First-principles data

* Na₂ScCl₅ in Cmcm: r2SCAN+rVV10 shifted to the HSE06 gap E_onset (direct absorption, α = 1/μm) 5.42 eV, calculated absorption onset relative to the band gap 0.33 eV, E_onset (direct absorption, α = 10/μm) 5.63 eV, α_direct at λ = 589 nm 0.00 per μm, theoretical maximum power conversion efficiency of a 0.5 μm thick solar cell from direct absorption 0.0 %
* C14H16F3NO2 in P-1: r2SCAN+rVV10 shifted to the HSE06 gap E_onset (direct absorption, α = 1/μm) 5.42 eV, calculated absorption onset relative to the band gap 0.08 eV, E_onset (direct absorption, α = 10/μm) 5.43 eV, α_direct at λ = 589 nm 0.00 per μm, theoretical maximum power conversion efficiency of a 0.5 μm thick solar cell from direct absorption 0.0 %
* RbK₂PbF₈ in P2/m: r2SCAN shifted to the HSE06 gap E_onset (direct absorption, α = 1/μm) 4.58 eV, calculated absorption onset relative to the band gap 0.28 eV, E_onset (direct absorption, α = 10/μm) 4.75 eV, α_direct at λ = 589 nm 0.00 per μm, theoretical maximum power conversion efficiency of a 0.5 μm thick solar cell from direct absorption 0.0 %
* KMnBr3 in Pnma: r2SCAN+U+rVV10 shifted to the HSE06 gap E_onset (direct absorption, α = 1/μm) 4.93 eV, calculated absorption onset relative to the band gap 0.64 eV, E_onset (direct absorption, α = 10/μm) 5.50 eV, α_direct at λ = 589 nm 0.00 per μm, theoretical maximum power conversion efficiency of a 0.5 μm thick solar cell from direct absorption 0.0 %
* Zr₂ON₂ in C2/m: r2SCAN shifted to the HSE06 gap E_onset (direct absorption, α = 1/μm) 3.04 eV, calculated absorption onset relative to the band gap 0.22 eV, E_onset (direct absorption, α = 10/μm) 3.37 eV, α_direct at λ = 589 nm 0.00 per μm, theoretical maximum power conversion efficiency of a 0.5 μm thick solar cell from direct absorption 3.7 %
* RbTlMgF₆ in Imma: r2SCAN shifted to the HSE06 gap E_onset (direct absorption, α = 1/μm) 5.40 eV, calculated absorption onset relative to the band gap 0.38 eV, E_onset (direct absorption, α = 10/μm) 6.13 eV, α_direct at λ = 589 nm 0.00 per μm, theoretical maximum power conversion efficiency of a 0.5 μm thick solar cell from direct absorption 0.0 %
* La(SO₄)Br in C2/m: r2SCAN shifted to the HSE06 gap E_onset (direct absorption, α = 1/μm) 4.97 eV, calculated absorption onset relative to the band gap 0.16 eV, E_onset (direct absorption, α = 10/μm) 5.82 eV, α_direct at λ = 589 nm 0.00 per μm, theoretical maximum power conversion efficiency of a 0.5 μm thick solar cell from direct absorption 0.0 %
* C₁₃H₉NOS in P2₁: r2SCAN+rVV10 shifted to the HSE06 gap E_onset (direct absorption, α = 1/μm) 3.34 eV, calculated absorption onset relative to the band gap 0.05 eV, E_onset (direct absorption, α = 10/μm) 3.34 eV, α_direct at λ = 589 nm 0.00 per μm, theoretical maximum power conversion efficiency of a 0.5 μm thick solar cell from direct absorption 1.7 %
* La3YZr4O14 in R-3m: r2SCAN shifted to the HSE06 gap E_onset (direct absorption, α = 1/μm) 5.79 eV, calculated absorption onset relative to the band gap 0.49 eV, E_onset (direct absorption, α = 10/μm) 6.38 eV, α_direct at λ = 589 nm 0.00 per μm, theoretical maximum power conversion efficiency of a 0.5 μm thick solar cell from direct absorption 0.0 %
* ZnNiP₂O₇ in P1̄: r2SCAN+U shifted to the HSE06 gap E_onset (direct absorption, α = 1/μm) 5.25 eV, calculated absorption onset relative to the band gap 0.16 eV, E_onset (direct absorption, α = 10/μm) 7.19 eV, α_direct at λ = 589 nm 0.00 per μm, theoretical maximum power conversion efficiency of a 0.5 μm thick solar cell from direct absorption 0.0 %
* Ba₂OIF in Cmme: r2SCAN+rVV10 shifted to the HSE06 gap E_onset (direct absorption, α = 1/μm) 4.79 eV, calculated absorption onset relative to the band gap 0.06 eV, E_onset (direct absorption, α = 10/μm) 5.49 eV, α_direct at λ = 589 nm 0.00 per μm, theoretical maximum power conversion efficiency of a 0.5 μm thick solar cell from direct absorption 0.0 %
* Bi₇Ta₃O₁₈ in P1: r2SCAN shifted to the HSE06 gap with spin–orbit coupling E_onset (direct absorption, α = 1/μm) 3.61 eV, calculated absorption onset relative to the band gap 0.27 eV, E_onset (direct absorption, α = 10/μm) 3.99 eV, α_direct at λ = 589 nm 0.00 per μm, theoretical maximum power conversion efficiency of a 0.5 μm thick solar cell from direct absorption 0.9 %